DFT results

hybrid DFT (HSE06) predicts that the Ag2CuAsS4(110) surface (space group I-4, No. 82) (half a plane of AgCu termination above S, from the bulk band edges) has a conduction band minimum below the vacuum level of 4.67 eV. hybrid DFT (HSE06) gives the ordered SiTe1.5S0.5(20-1) surface (space group Cm, No. 8) (Te termination above S, from the bulk band edges) a conduction band minimum below the vacuum level of 4.29 eV. DFT (r2SCAN) predicts that the (10-1) surface of LaCuW2O8 (space group P-1) (ending in O over O, from the bulk band edges) has a conduction band minimum below the vacuum level of 4.01 eV. r2SCAN+rVV10 gives the C18H32MnN2O8P2(010) surface (space group P-1, No. 2) (H termination above H, CH (out of CH2O), 2 H (out of C2H3), H, C2H (out of C2H3), CO, HO (out of CH2O), H, P and 2 H, from the bulk band edges) a conduction band minimum below the vacuum level of 3.12 eV. r2SCAN+rVV10 predicts that the ordered Mg0.25Cd0.5Zn0.25Te(001) surface (space group I-4, No. 82) (Mg (out of MgCd) termination above 2 Te, from the bulk band edges) has a conduction band minimum below the vacuum level of 4.78 eV. DFT (r2SCAN) gives the AgHfF5(010) surface (space group Immm, No. 71) (F termination above AgHfF3, from the bulk band edges) a conduction band minimum below the vacuum level of 4.02 eV. hybrid DFT (HSE06) gives the Na2BaMg(PO4)2(0001) surface (space group P-3, No. 147) (half a plane of Ba termination above O, from the bulk band edges) a conduction band minimum below the vacuum level of -0.77 eV. hybrid DFT (HSE06) predicts that the (102) surface of Sn4Se3S (space group Pm) (ending in S over Se, from the bulk band edges) has a conduction band minimum below the vacuum level of 4.22 eV. hybrid DFT (HSE06) predicts that the MgNi4O8(10-11) surface (space group R-3m, No. 166) (2 O termination above 2 Ni, from the bulk band edges) has a conduction band minimum below the vacuum level of 6.46 eV. hybrid DFT (HSE06) gives the AgInTeS(010) surface (space group Cc, No. 9) (InTeS termination above Ag, from the bulk band edges) a conduction band minimum below the vacuum level of 4.65 eV. r2SCAN+rVV10 predicts that the Ba4In2Te2S5(001) surface (space group P4/mbm, No. 127) (half a plane of Te termination above In, from the bulk band edges) has a conduction band minimum below the vacuum level of 3.86 eV. r2SCAN+rVV10 gives the AgAlTeS(101) surface (space group I2_12_12_1, No. 24) (Te termination above Al, from the bulk band edges) a conduction band minimum below the vacuum level of 4.20 eV.